With HISS, we obtain for NaBZrO4 (I-4, #82) a wavenumber of the lowest-lying optical phonon at the Brillouin zone centre (negative if imaginary) of 128.3 cm-1. Calculations on Cd3Hg2S4Se (R3m) with DFT (PBEsol) yield a wavenumber of the lowest-lying optical phonon at the Brillouin zone centre (negative if imaginary) of 21.65 cm-1. Calculations on h-MgO (at 2 GPa) with DFT (PBEsol) yield a wavenumber of the lowest-lying optical phonon at the Brillouin zone centre (negative if imaginary) of 292.2 cm-1, a κl,avg (300 K) of 79.92 W/(m·K), an in-plane (⊥ c) lattice thermal conductivity at 300 K of 57.15 W/(m·K), a κL along the c axis at 300 K of 125.4 W/(m·K) and an average lattice thermal conductivity of the isotopically pure crystal at 300 K of 86.41 W/(m·K). Experiment gives MgO (Fm-3m) at ambient pressure a thermal conductivity of 38 W/(m K) (polycrystal, 311 K, spectroscopically pure), a thermal conductivity of 34.3 W/(m K) (ceramic, 293 K, 3-7% porosity) and a thermal conductivity of 40 W/(m K) (298 K). Calculations on Mn (R-3m) (+2% biaxial strain in the (0001) plane, other dimensions held) with DFT (PBEsol) yield a wavenumber of the lowest-lying optical phonon at the Brillouin zone centre (negative if imaginary) of 116.7 cm-1. With DFT (PBEsol), we obtain for Mn3SnGe2 (P6/mmm, #191) a wavenumber of the lowest-lying optical phonon at the Brillouin zone centre (negative if imaginary) of 96.46 cm-1. With DFT (PBEsol), we obtain for antiperovskite Ca3SnO (-4.5% uniaxial strain along [111]) a wavenumber of the lowest-lying optical phonon at the Brillouin zone centre (negative if imaginary) of 109.6 cm-1. Calculations on Sr4N2BrI (R-3m) with r2SCAN meta-GGA yield a wavenumber of the lowest-lying optical phonon at the Brillouin zone centre (negative if imaginary) of 43.53 cm-1, a mean clamped-ion dielectric constant of 4.774, a n∞ (orientational average) of 2.185 and a birefringence Δn (ne − no) of -0.032. Calculations on orthorhombic Sb2Se3 (Pnma) (-1% uniaxial strain along [001]) with r²SCAN+D3(BJ) yield a wavenumber of the lowest-lying optical phonon at the Brillouin zone centre (negative if imaginary) of 17.16 cm-1. Calculations on CsK2I3 (P-3m1, #164) with DFT-LDA yield a wavenumber of the lowest-lying optical phonon at the Brillouin zone centre (negative if imaginary) of 48.11 cm-1. Calculations on ordered Zn0.5Cd0.5O (P4/mmm, #123) (+3.6% uniaxial strain along [001]) with HSE06 hybrid DFT yield a wavenumber of the lowest-lying optical phonon at the Brillouin zone centre (negative if imaginary) of -181.6 cm-1. With LC-ωPBE, we obtain for Cu2CaSiSe4 (I-42m, #121) a wavenumber of the lowest-lying optical phonon at the Brillouin zone centre (negative if imaginary) of 42.42 cm-1. With DFT (PBEsol), we obtain for Sr3Sc2O5Se (P4/mmm, #123) (on the lattice of Sr3Sc2O5Te) a wavenumber of the lowest-lying optical phonon at the Brillouin zone centre (negative if imaginary) of -39.72 cm-1, a mean clamped-ion dielectric constant of 4.826, a n∞ (orientational average) of 2.197 and a birefringence Δn (ne − no) of -0.005. Calculations on InGaB2N4 (Amm2, #38) with r2SCAN meta-GGA yield a wavenumber of the lowest-lying optical phonon at the Brillouin zone centre (negative if imaginary) of 123.0 cm-1. With HSE06 hybrid DFT, we obtain for ThCr2Si2-type SrCo2Si2 a wavenumber of the lowest-lying optical phonon at the Brillouin zone centre (negative if imaginary) of 153.4 cm-1. With DFT (PBEsol), we obtain for HfTaW4 (Cmmm, #65) a wavenumber of the lowest-lying optical phonon at the Brillouin zone centre (negative if imaginary) of 136.6 cm-1, an electron-phonon coupling strength λ of 0.268 and an electronic mean free path ℓ at 300 K of 14.43 nm. Calculations on Ga2SiO5 (Cmcm, #63) with r2SCAN meta-GGA yield a wavenumber of the lowest-lying optical phonon at the Brillouin zone centre (negative if imaginary) of 55.29 cm-1.